DFT results

r2SCAN meta-GGA run on amorphous InGaZnO4 of low density (4.75 g/cm³), Zn atom (bonded to 3 O; 3.20 Å from the defect) at interstitial H (charge +1; as a hydroxyl; nearest metals Ga at 2.4 Å, Zn at 2.5 Å, Zn at 2.7 Å, Zn at 2.7 Å and Zn at 3.2 Å) (remark: not checked against measurements; a learned potential made the glass; without the cell's charged background, about 0.2 eV higher per unit of positive charge; with the core hole its sign may differ) finished: initial-state Zn 1s core-level binding energy shift relative to the Zn average in the defect-free film = 0.32 eV, initial-state contribution to the Zn 1s binding energy shift, referenced to the same atom with no defect present = 0.08 eV